First-principles data

hexagonal La2O3 [P-3m1] was studied in r2SCAN (remark: doubtful), where its hole mass (harmonic mean over directions) equals 1.968 m_e.
The (010) surface plane of KO3Ta [C2/c] (10.6 Å thick) was studied in PBEsol, where its electron affinity equals 2.71 eV.
Within r2SCAN+SOC, the (110) surface plane of Ga2Mg [I4/mmm] (4.3 Å thick) is found to have a work function of 4.14 eV.
F4Fr5H [I4/m] was studied in r2SCAN+D4+SOC, where its formation energy equals -2.29 eV/atom.
Within WC, the (110) surface plane of anatase (O2Ti) (6.7 Å thick) is found to have an ionization potential of 6.54 eV. In experiments on O2Ti (anatase, I41/amd), the ionisation energy is 7.3 eV (valence band maximum relative to vacuum).
The (11-20) surface plane of α-CTa2 (7.7 Å thick) was studied in r2SCAN, where its surface energy equals 3.69 J/m2.
Bi2CuFeO6 [R3] was studied in LDA+U (remark: not the ground state; doubtful), where its largest spin moment on one atom equals 3.914 μB.
MnSe [P63/mmc] was studied in HSE06 (remark: not the ground state), where its largest spin moment on one atom equals 4.392 μB.
Within HSE03, ScMnGe [P4/nmm] is found to have a calculated band gap of 0.00 eV.
Within PBEsol+D3, a Si-on-In substitution (SiIn) (site 2 of 2) in Al2As5In3 [I-4m2] (1-in-9 replacement) is found to have a calculated widest gap near the Fermi level of 0.434 eV and a calculated gap between filled and empty levels of 0.000 eV.
Within PBEsol, Mg3RhZn8 [R3m] is found to have a formation energy of -0.19 eV/atom.
CaCuMg5Zn [Imm2] was studied in LDA, where its density of states within about 0.4 eV of the Fermi level equals 0.453 states/eV per atom.
Within LDA, NaGaBr4 [Pnma] is found to have a calculated widest gap near the Fermi level of 3.354 eV and a calculated gap between filled and empty levels of 3.354 eV.
The (010) surface plane of MoO5V [Cm] (9.3 Å thick) was studied in HSE06, where its density of states within about 0.2 eV of the Fermi level equals 0.232 states/eV per atom.
The (001) surface plane of CoRh [C2/m] (12.9 Å thick) was studied in r2SCAN, where its density of states within about 0.2 eV of the Fermi level equals 0.960 states/eV per atom, its spin polarisation near the Fermi level equals -49.68 % and its largest spin moment on one atom equals 2.168 μB.
monoclinic Co2NiSe4 [C2/m] was studied in r2SCAN, where its shortest distance between two atoms equals 2.336 Å.
Within PBEsol, a neutral Ge vacancy defect (VGe) (site 1 of 3) in Cu3Ge4La2Pt [P-4m2] (30-site supercell, all Δμ = 0 relative to the elemental phases) is found to have a formation energy of 1.47 eV.
La4GeTe3 [Cmmm] was studied in HISS, where its density of states within about 0.4 eV of the Fermi level equals 0.348 states/eV per atom.
Within r2SCAN-L, Al2LaSc [Fm-3m] is found to have a density of states within about 0.4 eV of the Fermi level of 0.500 states/eV per atom.
The (001) surface of KHSe3 [P-1] (12.6 Å film) was studied in PET-OMat-S (machine-learned potential), where its surface energy equals 0.11 J/m2.
Within r2SCAN, a neutral Ta vacancy defect (VTa) in Mo2Ta2W3 [C2/m] (periodic cell with 28 atoms) is found to have a mean outward shift of the defect site's first shell of neighbours of -0.037 Å and a largest shift of a host atom of 0.078 Å.
Within BEEF-vdW, the (100) surface plane of Fe2GaNi [I4/mmm] (3.5 Å thick) is found to have a work function of 4.53 eV.
Within r2SCAN, LuS2 [C2/m] is found to have a hole mass (harmonic mean over directions) of 0.831 m_e, a shear modulus (Hill average) of 37.83 GPa, a Young's modulus (Hill average) of 98.13 GPa, a Poisson's ratio (Hill average) of 0.297, a longitudinal speed of sound in a polycrystal of 4.624 km/s and a transverse speed of sound in a polycrystal of 2.485 km/s.
Within HSE06, Bi4GeO10Si [Cm] is found to have a median energy of the optical transitions of 8.258 eV.
Within HISS, a Se-on-Si substitution (SeSi) in wurtzite-derived BeN2Si (1-in-8 replacement) is found to have a calculated widest gap near the Fermi level of 4.848 eV and a calculated gap between filled and empty levels of 4.848 eV.
Within r2SCAN+rVV10, ClCs2HO [P21/m] (remark: doubtful) is found to have a hole mass (harmonic mean over directions) of 3.683 m_e.
Within SCAN+rVV10, a Mg-on-Ag substitution (MgAg) in stannite Ag2CdGeSe4 (1-in-8 replacement) (remark: doubtful: it includes the strain energy of another functional's geometry) is found to have a substitution energy of -1.78 eV.
The (010) surface plane of Au4GeZn [Fddd] (4.5 Å thick) was studied in HSE06, where its density of states within about 0.2 eV of the Fermi level equals 0.317 states/eV per atom.
Within HSE06, a neutral Al vacancy defect (VAl) (next to 3 Co and 3 Cu) in Al2CoCu3Hf2 [P3m1] (periodic cell with 32 atoms) is found to have a density of states within about 0.4 eV of the Fermi level of 0.419 states/eV per atom.
A neutral W vacancy defect (VW) in RuTaTiW [P4mm] (32-site supercell, all Δμ = 0 relative to the elemental phases) was studied in PBEsol, where its formation energy equals 2.72 eV.
Ag3CuV6 [Amm2] was studied in SOGGA, where its density of states within about 0.4 eV of the Fermi level equals 0.857 states/eV per atom.
An In-on-Zr substitution (InZr) in monoclinic O2Zr [P21/c] (1-in-16 replacement) was studied in r2SCAN, where its substitution energy equals 8.22 eV.